DFT results

The (110) surface of U2Pt2In [P4/mbm] (ending in U over 2 In and, on the other side, ending in Pt over U2Pt2) was studied in r2SCAN, where its surface energy averaged over both terminations equals 1.41 J m⁻² and its average of the principal surface stresses (mean of both faces, tension positive) equals 0.9 N/m. Within r2SCAN, the (110) Ca6Ag16N surface [Im-3m] (terminated by a half-occupied layer of Ca over Ag and, on the other side, terminated by a half-occupied layer of Ca over Ca2Ag4N) is found to have a surface energy averaged over both terminations of 0.90 J m⁻² and an average of the principal surface stresses (mean of both faces, tension positive) of 0.7 N/m. Within r2SCAN, the (10-11) Lu2CoAl3 surface [P6_3/mmc] (terminated by 2 Al over Co and, on the other side, terminated by Lu over Lu and Al) is found to have a surface energy averaged over both terminations of 1.69 J m⁻² and an average of the principal surface stresses (mean of both faces, tension positive) of 1.5 N/m. Within r2SCAN, the (100) Y5Mg24 surface [I-43m] (terminated by a half-occupied layer of Mg over Y and, on the other side, terminated by a half-occupied layer of Mg over 4 Mg) is found to have a surface energy averaged over both terminations of 0.91 J m⁻² and an average of the principal surface stresses (mean of both faces, tension positive) of 0.4 N/m. Within r2SCAN, the (0001) alpha-YbPdSn surface (terminated by Yb3Pd over Pd2Sn3 and, on the other side, terminated by Pd2Sn3 over Yb3Pd) is found to have a surface energy averaged over both terminations of 1.24 J m⁻² and an average of the principal surface stresses (mean of both faces, tension positive) of 1.1 N/m. The (10-10) surface of Ti3IrPtIn3 [P-6] (ending in TiIn over In and Ir and, on the other side, ending in In over Pt) was studied in r2SCAN, where its surface energy averaged over both terminations equals 1.43 J m⁻² and its average of the principal surface stresses (mean of both faces, tension positive) equals 1.3 N/m. Within r2SCAN+U, the (001) face of Mn3O2(BO3) [Pbam] (terminated by Mn3O6B2 over Mn3O4 and, on the other side, terminated by Mn3O4 over Mn3O6B2) is found to have a surface energy averaged over both terminations of 0.96 J m⁻² and an average of the principal surface stresses (mean of both faces, tension positive) of 2.1 N/m. the (001) Co3Ga2Al surface [P4/mmm] (terminated by a half-occupied layer of Ga over Co and Al and, on the other side, terminated by a half-occupied layer of Ga over Co and Ga) was studied in r2SCAN, where its surface energy averaged over both terminations equals 2.39 J m⁻² and its average of the principal surface stresses (mean of both faces, tension positive) equals 2.5 N/m. Within r2SCAN, the (10-11) Ag3NSeO3 surface [R3c] (terminated by a half-occupied layer of O over AgNO and, on the other side, terminated by a half-occupied layer of O over O and Ag) is found to have a surface energy averaged over both terminations of 0.63 J m⁻², an empty surface state depth below EC of 0.74 eV and an average of the principal surface stresses (mean of both faces, tension positive) of 0.4 N/m. Within r2SCAN, the (111) Co2TiGa surface [Fm-3m] (terminated by Ti over Co and, on the other side, terminated by Co over Ga) is found to have a surface energy averaged over both terminations of 2.67 J m⁻² and an average of the principal surface stresses (mean of both faces, tension positive) of 2.2 N/m. the (201) Ca3Bi2O7 surface [Cmc2_1] (terminated by a half-occupied layer of Bi over Bi and 2 O and, on the other side, terminated by a half-occupied layer of Bi over Ca) was studied in r2SCAN, where its surface energy averaged over both terminations equals 0.82 J m⁻² and its average of the principal surface stresses (mean of both faces, tension positive) equals 1.2 N/m. The (111) surface of Ba3SrS4 [P4/mmm] (ending in BaS over SrS and, on the other side, ending in BaS over BaS and SrS) was studied in r2SCAN+rVV10, where its surface energy averaged over both terminations equals 0.58 J m⁻², its filled surface-state level above Ev equals 0.35 eV and its average of the principal surface stresses (mean of both faces, tension positive) equals 0.4 N/m. Within r2SCAN, the (10-11) surface of ZrFe6Ge4 [R-3m] (ending in Zr over Fe and, on the other side, ending in Fe over Ge) is found to have a surface energy averaged over both terminations of 1.64 J m⁻² and an average of the principal surface stresses (mean of both faces, tension positive) of 1.9 N/m. Within r2SCAN, the (100) Nb6MnRh surface [Pm-3] (terminated by a half-occupied layer of Nb over Nb2Mn and, on the other side, terminated by a half-occupied layer of Nb over Nb2Rh) is found to have a surface energy averaged over both terminations of 2.56 J m⁻² and an average of the principal surface stresses (mean of both faces, tension positive) of 2.3 N/m. the (001) Sn3GeTe4 surface [P4/mmm] (terminated by GeTe over SnTe and, on the other side, terminated by SnTe over SnTe and SnTe) was studied in r2SCAN+rVV10, where its surface energy averaged over both terminations equals 0.36 J m⁻² and its average of the principal surface stresses (mean of both faces, tension positive) equals -0.3 N/m. The (001) surface of Eu5Sn3H [I4/mcm] (ending in half a plane of SnH over 2 Eu) was studied in r2SCAN, where its surface energy averaged over both terminations equals 0.88 J m⁻² and its average of the principal surface stresses (mean of both faces, tension positive) equals -0.3 N/m.